Compound & Functional & Result \\
\hline
P21/c Pd7Se2(10-1) on Pnma BeAl2O4(101) & r²SCAN+rVV10 & minimum distance across the interface d_min 2.04 angstrom; potential step due to the interface dipole 0.579 eV \\
face-centered cubic Au(110)/orthorhombic V2MoO8(010) & r²SCAN+rVV10 & minimum distance across the interface d_min 2.22 angstrom; potential step due to the interface dipole -1.05 eV \\
orthorhombic PdP2O6(010)/cubic CdS(100) & r²SCAN+rVV10 & minimum distance across the interface d_min 2.32 angstrom \\
Fm-3m TiN(100) on P63/m AcBr3(10-11) & r²SCAN+rVV10 & minimum distance across the interface d_min 2.77 angstrom; potential step due to the interface dipole -0.706 eV \\
monoclinic MoTe2(001)/hexagonal AlN(0001)A & r²SCAN+rVV10 & minimum distance across the interface d_min 2.04 angstrom; potential step due to the interface dipole 0.110 eV \\
Pm-3m Ni3Si(110) on Fd-3m ZnGa2O4(110) & r²SCAN+rVV10 & minimum distance across the interface d_min 1.84 angstrom; potential step due to the interface dipole -0.556 eV \\
fcc Cu(110)/cubic FeSi(110) & r²SCAN+rVV10 & minimum distance across the interface d_min 2.36 angstrom; potential step due to the interface dipole -0.773 eV \\
hexagonal Ti2InN(0001)/tetragonal Nd2O2Te(103) & r²SCAN+rVV10 & minimum distance across the interface d_min 2.03 angstrom; potential step due to the interface dipole 2.37 eV \\